| crystal | case | theory | remark | result |
|---|---|---|---|---|
| monoclinic (P21/c) ZrO2 with Al on 6.25% of the cation sites, Gd on 6.25% of the cation sites and compensating vacancies on 3.12% of the O sites | stress-free, one quasi-random Zr28Al2Gd2O62 cell | DFT-LDA | - | mean static dielectric constant at fixed strain 19.2; ε_min^S (static, smallest principal value) 16.7; middle eigenvalue of the static dielectric tensor at fixed strain 19.9; largest principal static dielectric constant at fixed strain 20.9 |
| polar orthorhombic (Pca21) HfO2 with Er on 6.25% of the cation sites and compensating vacancies on 1.56% of the O sites | (111) film, +2% biaxial strain, one Hf30Er2O63 SQS | r²SCAN | not checked against measurements | mean static dielectric constant at fixed strain 25.1; static dielectric constant normal to the film at fixed strain 23.1; ⟨ε_∞⟩ 4.63; ε_11^S (static, a = long axis) 20.4; constant-strain static dielectric constant, b-axis component 26.6; static dielectric constant along the polar c axis at fixed strain 28.3 |
| polar orthorhombic (Pca21) HfO2 with Y on 6.25% of the cation sites and compensating vacancies on 1.56% of the O sites | (001) film at +3% biaxial strain, one quasi-random Hf30Y2O63 cell | GGA-PBEsol | not checked against measurements | mean static dielectric constant at fixed strain 27.0; static dielectric constant normal to the film at fixed strain 27.8; ⟨ε_∞⟩ 5.04; ε_11^S (static, a = long axis) 21.7; constant-strain static dielectric constant, b-axis component 31.6; static dielectric constant along the polar c axis at fixed strain 27.8 |
| P42/nmc HfO2 containing 3.12 cation% La, 3.12 cation% Al and compensating vacancies on 1.56% of O sites | 0 GPa, Hf30LaAlO63 quasirandom supercell, single configuration | HSE | the same calculation in r2SCAN+rVV10 missed its lab check; the tetragonal cell is distorted, and is tetragonal only on average | mean static dielectric constant at fixed strain 27.4; ε_min^S (static, smallest principal value) 23.8; middle eigenvalue of the static dielectric tensor at fixed strain 25.4; largest principal static dielectric constant at fixed strain 33.1 |